First-principles data

crystal	space group	case	theory	harmonic average of the effective mass of holes over crystal directions [mₑ]
orthorhombic gallium vanadate	#65	at 5 GPa	PBE	1.829